Simulation summary

rev-vdW-DF2 gives ZrCp(NMe₂)₃ on the bare (110) face of Ta (0.81 intact molecules per nm²) (remark: the same calculation in r2SCAN+rVV10 missed its lab check; partly dissociated, with a bond stretched by over 18%; at best metastable, as a reacted form is lower in r2SCAN+rVV10) an E_ads (negative for stable adsorption) of -3.88 eV.
RPBE//rev-vdW-DF2 predicts that CO2 adsorbed on Si-terminated tetragonal WSi2(112) precovered with 9.6 CO per nm² (1.24 nm² cell) (remark: the same calculation in rev-vdW-DF2 missed its lab check on clean surfaces; the surface itself rearranges; the layer rearranges into a lower form than its reference; an adsorbed state may be short-lived; the layer has a lower arrangement that the search missed; the search may have missed a lower arrangement of the layer; may include a further rebuilding of the surface; the layer is metastable) has an adsorption energy (negative values indicate binding) of 1.18 eV.